## SnCl4 in I-42m
rVV10 results
remark: without LO-TO splitting
ω<sub>max</sub>(Γ): 360 cm-1

## SrNiRuGe2 in I-4m2, +1.5% biaxial strain in the (001) plane
HSE06 results
remark: without LO-TO splitting
ω<sub>max</sub>(Γ): 273 cm-1